## Fe5Co in Cmmm
r2SCAN results
calculated band-gap energy: 0.00 eV

## AgInSn in P3m1, (11-20) surface, 8.5 Å film
PBE results
surface energy per unit area: 0.30 J/m2

## Si3C in R3m, (11-20) facet, 6.8 Å slab
LDA results
average DOS within approximately ±0.2 eV of the Fermi level: 0.284 states/eV per atom

## NbMn, film with its surfaces parallel to the (010) planes, ~11 Å thick ({110} of the parent cubic lattice)
PBE results
a-axis lattice constant: 3.152 angstrom
unit cell dimension b: 4.109 angstrom
average nearest-neighbor distance ⟨dNN⟩: 2.573 angstrom
distance between the outermost atomic planes: 9.247 angstrom

## SnSiGe2O8 in P2
PBE results
remark: doubtful: it includes the strain energy of another functional's geometry
E_form: -1.76 eV atom⁻¹

## Sn2GeSi in P3m1, Bi substituting for Sn (next to 4 Sn), 25% Bi
rSCAN results
average DOS within approximately ±0.4 eV of the Fermi level: 0.336 states/eV per atom

## MgCdZn6O8 in Cm
SevenNet-l3i5 (machine-learned potential) results
transverse acoustic velocity vT in polycrystalline form: 2.595 km s⁻¹
Debye temperature (elastic): 371.1 K

## ZnSiCS in R3m, N replacing C (N_C), sublattice concentration 1/7
PBE results
a-axis lattice constant: 3.509 angstrom
lattice parameter c: 18.62 angstrom
avg. dopant–NN distance: 1.661 angstrom
volume change per atom: -0.411 %

## TaPbS2 in P63/mmc, (11-20) facet, 4.9 Å slab
LDA results
remark: doubtful
average DOS within approximately ±0.2 eV of the Fermi level: 0.418 states/eV per atom

## α-quartz silicon(IV) oxide, (0001) facet, 5.5 Å slab
r2SCAN results
E_vac − E_VBM: 8.60 eV
experiment: SiO2 (amorphous): ionisation energy = 9.4 eV

## W4Ge3Si5 in Amm2, As replacing Ge (As_Ge) (site 2 of 3), sublattice concentration 1/6
PBEsol results
average DOS within approximately ±0.4 eV of the Fermi level: 0.196 states/eV per atom

## 2H-tungsten(IV) selenide, Cl replacing Se (Cl_Se), +4.5% biaxial strain in the (0001) plane, 1/16 doping
HSE06 results
calculated largest spacing between adjacent energy levels near the Fermi level: 0.357 eV
calculated occupied-unoccupied gap: 0.000 eV
cell spin magnetic moment: 1 Bohr magnetons
maximum atom-resolved spin moment: 0.395 Bohr magnetons
experiment: undoped WSe2 (P63/mmc): band gap = 1.2 eV (indirect)

## Nb2S3Se in P3m1, Fe replacing Nb (Fe_Nb) (next to 6 S), sublattice concentration 1/8
PBE+D3(BJ) results
remark: doubtful
average DOS within approximately ±0.4 eV of the Fermi level: 0.478 states/eV per atom

## La2AuZn in P4/mmm, (110) surface, 5.4 Å film
PBE results
vacuum work function: 2.80 eV

## HfWN2 in P-6m2, (11-20) facet, 7.4 Å slab
r2SCAN results
vacuum work function: 4.34 eV

## TiIrO4, film with its surfaces parallel to the (100) planes, thickness ≈ 10 Å, indexed as {110} in the underlying tetragonal cell, S substituted for the outermost O
r2SCAN results
vacuum work function: 6.45 eV